Simulation summary

When KNbO3 (Pm-3m, no. 221) is calculated with WC, the median optical transition energy E_med is 5.004 eV. When CS2 (Cmce) (at 2 GPa) is calculated with rev-vdW-DF2, the median optical transition energy E_med is 3.781 eV. When In7N2P5 (I-4m2) is calculated with r²SCAN (remark: doubtful), the median optical transition energy E_med is 4.366 eV. We ran r²SCAN on SrBiO3 (P21/c, no. 14) and found that its median optical transition energy E_med is 4.171 eV.